Calculated properties

| formula | system | method | remark | result |
|---|---|---|---|---|
| H₂S on the Ru(0001) surface covered by one monolayer of H occupying fcc threefold hollows | undissociated, 0.99 molecules/nm² | r2SCAN+rVV10 | not checked against measurements | Ead (negative values indicate attraction to the surface) -0.21 eV |
| gaseous In(OH)3 | name: trihydroxoindium | binary-encounter-Bethe (BEB) theory on Hartree-Fock orbitals with an ωB97M-V threshold | not checked against measurements | total electron ionization cross section at 100 eV 9.58 Å²; total electron ionization cross section at 200 eV 8.35 Å²; total electron ionization cross section at 500 eV 5.33 Å²; total electron ionization cross section at 1000 eV 3.36 Å² |
| the aqueous oxidation of the Ge-Si bond of Ge(OSiH3)3-SiH3 (a cluster model of SiGe under its native oxide) by peracetic acid | 3 further explicit waters, etchant at 1 mol/L, multistep oxidation | LC-ωPBE-D3(BJ)/SMD//B3LYP-D4 | this method missed its lab check; the change with temperature is unreliable; ωB97M-V's barriers for Ge and SiGe are far above those from measured etch rates | lg(k/s⁻¹) per bond from Eyring theory at 80 °C and c(etchant) = 1 mol/L -2.0 |
| rearranged form of amorphous SiO2 with F | one impact of a neutral 25 eV H atom, incident along the normal, aimed at a point 0.1 Å from the highest Si atom, on a line that passes 0.89 Å from F 0.8 Å above the top and 0.10 Å from Si 0.4 Å below the top, slab at 0 K | r2SCAN molecular dynamics | not checked against measurements; one trajectory, not a mean; a learned potential made the glass | number of broken bonds remaining in the slab 0.00 |